HSE06 gives YCuGe (space group P63mc) a mean atomic volume of 19.1 Å3/atom.

PET-OMat-S (machine-learned potential) predicts that Na₂GeN₂ (space group I4/mmm) has a mean atomic volume of 16.8 Å3/atom.

r²SCAN predicts that BeTe (space group P4₂/mnm) (under uniaxial strain of +2% in the [110] direction) has a mean atomic volume of 23.9 Å3/atom.

HSE06 gives Pb₄ZnS₃Se₂ (space group I4mm) a mean atomic volume of 26.5 Å3/atom.